DFT results

| Crystal | Space group | System | Theory | Remark | Result | measured |
|---|---|---|---|---|---|---|
| IrPd | P-6m2 | - | r2SCAN meta-GGA | - | bulk modulus 277 GPa | - |
| CaAuZn3 | I4mm, tetragonal | - | HSE12s | - | calculated band gap 0.0 eV | - |
| Cu2CrS4 | I-42m | at 8 GPa | HISS | - | calculated band gap 1.3 eV | - |
| RuCuBi2O6 | R3, rhombohedral | - | PBEsol+SOC | not the ground state | net magnetic moment 0.1 μB/atom | - |
| AgPbSeF | P4/nmm, tetragonal | -0.5% (001) biaxial strain | HSE06 hybrid DFT | - | calculated band gap 2.0 eV | - |
| Al2TaAsO8 | Cmmm | - | DFT (PBEsol) | - | hole mass (harmonic mean over directions) 1.614 m_e; shear modulus (Hill average) 132.4 GPa; Young's modulus (Hill average) 332.0 GPa; Poisson's ratio (Hill average) 0.253; longitudinal speed of sound in a polycrystal 8.004 km/s | - |
| NbSi2C3 | P3m1, trigonal | - | HSE06 hybrid DFT | - | density of states within about 0.2 eV of the Fermi level 0.359 states/eV per atom | - |
| MgZn2In2O6 | R3m, rhombohedral | - | HSE06 hybrid DFT | - | volume 13 Å³/atom | - |
| Ca2AgSn | Fm-3m | - | r2SCAN meta-GGA | - | volume 27 Å³/atom | - |
| Co5Pd | P-3m1, trigonal | at 5 GPa | MEAM (force field) | - | lowest optical phonon at the zone centre (negative if imaginary) 76.36 cm⁻¹ | - |
| Cs3RbCu2P2 | Pm | - | HSE06 hybrid DFT | - | calculated band gap 1.6 eV | - |
| GeCu2O4 | Fddd, orthorhombic | +1% (110) biaxial strain | CHGNet 0.3.0 (machine-learned potential) | without LO-TO splitting | highest zone-center phonon frequency 659 cm-1 | - |
| TiNbRu2 | C2/m | - | DFT (PBEsol) | - | volume 15 Å³/atom | - |
| Y5C | C2/m, monoclinic | - | DFT-LDA | - | density of states within about 0.4 eV of the Fermi level 1.161 states/eV per atom | - |
| ZnMoO4 | P2/c | +1.5% uniaxial strain along [001] | HSE06 hybrid DFT | - | calculated band gap 3.7 eV | unstrained ZnMoO4 (wolframite, P2/c): band gap = 3.22 eV |
| LaCoPtAs2 | I-4m2 | - | r2SCAN meta-GGA | - | density of states within about 0.4 eV of the Fermi level 0.474 states/eV per atom; spin polarisation near the Fermi level -11.95 %; largest spin moment on one atom 1.647 μB | - |
| CdZn3STe3 | R3m, rhombohedral | - | DFT-LDA | - | elastic constant C13 38.23 GPa; elastic constant C33 99.63 GPa; elastic constant C44 21.13 GPa; Poisson's ratio (Hill average) 0.318; longitudinal speed of sound in a polycrystal 3.961 km/s; transverse speed of sound in a polycrystal 2.045 km/s | - |
| Sc2Ni8AlIn | Immm, orthorhombic | - | WC | - | density of states within about 0.4 eV of the Fermi level 0.760 states/eV per atom | - |
| NiAs-type AlAs | P63/mmc | - | HSE06 hybrid DFT | doubtful: it includes the strain energy of another functional's geometry | energy relative to the zinc blende structure 308.7 meV/atom | - |
| Co2MnNiB2 | Fmm2, orthorhombic | - | r2SCAN meta-GGA | - | net magnetic moment 1.1 μB/atom | - |
| ZnZr2Sn | I4/mmm | - | MACE-MPA-0 (machine-learned potential) | - | formation energy -0.4 eV/atom | - |
| AuCoP | P4/nmm, tetragonal | - | PET-OMat-S (machine-learned potential) | without LO-TO splitting | highest zone-center phonon frequency 369 cm-1 | - |
| PS | C2/c, monoclinic | at 4 GPa | rVV10 | without LO-TO splitting | highest zone-center phonon frequency 446 cm-1 | - |
| rhombohedral perovskite LaNiO3 | - | - | DFT (PBEsol) | doubtful | formation energy -2.3 eV/atom | - |
| SnGeSi3 | R3m | - | AM05 | doubtful: it includes the strain energy of another functional's geometry | formation energy 0.1 eV/atom | - |
| FrLuO2 | P6_3/mmc, hexagonal | - | PET-MAD-S 1.6 (machine-learned potential) | - | lowest optical phonon at the zone centre (negative if imaginary) 30.12 cm⁻¹ | - |
| YLuV2Se8 | I-4, tetragonal | -0.75% (001) biaxial strain | r2SCAN meta-GGA | - | strain normal to the (001) plane 0.930 % | - |
| YBiO2Se | I4mm, tetragonal | - | DFT (PBEsol) | - | highest zone-centre vibration of the computed cell 564.1 cm⁻¹ | - |
| MnGaSi | I4/mmm | +2% biaxial strain in the (001) plane | HISS | - | calculated band gap 0.0 eV | - |
| ScNbO4 | Cmc2_1, orthorhombic | +0.8% (001) biaxial strain | HSE06+BSE | - | binding energy of the lowest direct exciton 0.546 eV; refractive index at 589 nm with excitons 2.291 | - |
| SbNbO4 | Cmc2_1, orthorhombic | - | optB86b-vdW | doubtful: it includes the strain energy of another functional's geometry | formation energy -2.2 eV/atom | - |
| CuPd5As | P4/mmm | - | optB88-vdW | - | density of states within about 0.2 eV of the Fermi level 0.534 states/eV per atom | - |